Calculated properties

| Compound | Space group | System | Theory | Remark | Result |
|---|---|---|---|---|---|
| alpha-quartz SiO2 | P3221 | As on Si's site next to interstitial H, net spin 1 μB at charge -1 and 0 μB at charge -2, in a metastable form at charge -2 | DFT (r2SCAN) | it has rearranged away from the named sites; one charge is never the lowest (negative U); the pair isn't bound at some charges; one charge would lose its carrier to a band | mass-weighted displacement ΔQ between the charge states (-1/-2) 7.29 amu^½ Å; largest displacement of an atom between the charge states (-1/-2) 0.61 Å |
| baddeleyite (zirconium dioxide) | - | substitutional S impurity at the O site, on the O site with 3 Zr neighbours at a mean 2.09 Å, net spin 0 μB at charge +6 and 1 μB at charge +5, in a metastable form at charge +6 | HISS | it has rearranged away from the named sites; one charge is never the lowest (negative U); an unsure charge correction | mass-weighted displacement ΔQ between the charge states (+6/+5) 10.35 amu^½ Å; largest displacement of an atom between the charge states (+6/+5) 2.04 Å |